First-principles data

Formula; Method; Remark; Energy of a surface-bond-breaking form relative to the ground-state intact form [eV]
a 4-atom Re cluster on monolayer MoTe2; r2SCAN+rVV10; "this method missed its lab check; reactions weren't searched for, so a lower one may exist"; -9.03
cluster of 4 Au atoms on the bare InP(110) surface; r2SCAN+rVV10; "this method missed its lab check; reactions weren't searched for, so a lower one may exist"; -0.50